Computed values

Compound	Space group	System	Theory	Heat of formation [eV atom⁻¹]
MnAu3In20Se32	Fmm2	-	r²SCAN+rVV10	-0.61
monoclinic Al2Se2S	Cc	-	r²SCAN	-1.08
Ga4Cr2O9	P-3c1	-	r²SCAN+U	-2.22
tetragonal Ta3B2	P4/mbm	-	r²SCAN	-0.74
rhombohedral CdIBr	R3m	-	r²SCAN+rVV10	-0.86
triclinic LiTeBr4	P-1	-	r²SCAN+rVV10	-0.76
ilmenite-type AgSbO3	-	ISPIN = 1	r²SCAN	-1.13
trigonal Ir3Si2	P-3m1	-	GGA-PBEsol	-0.65
monoclinic Cu2ZnSnTe2Se2	C2	-	r²SCAN+rVV10	-0.34
monoclinic Nd2BC	C2/m	-	vdW-DF3-opt2	-0.33
rhombohedral TcGa31Sb8As24	R3m	-	r²SCAN+rVV10	-0.32
CuCd2GaTe4	I-4	-	r²SCAN+rVV10	-0.41